{"compound": "GaN", "system": "B(Ga)–Fe(Ga) complex, charge -1, spin 2, about C1 symmetry, nucleus: Ga with 4 N at 1.91 to 1.97 Å, 3.23 Å from the atom with the most spin, mean of 2 alike", "method": "PBEsol on HSE06 geometries", "nuclear quadrupole coupling constant (NQCC) of gallium-69 [MHz]": -11.2, "Voronoi spin population of the atom [electrons]": 0.009}
{"compound": "beta-Ga2O3", "system": "Te(O), charge +1, spin 1/2, on the O site with 3 Ga at a mean 1.91 Å, about Cs symmetry, nucleus: Ga with 3 O at 1.82 to 1.83 Å and 1 Te at 2.51 Å, 2.51 Å from the atom with the most spin", "method": "DD-PBE0 on HSE06 geometries", "remark": "this charge is never the stable one", "nuclear quadrupole coupling constant (NQCC) of gallium-69 [MHz]": 49.4, "Voronoi spin population of the atom [electrons]": 0.003}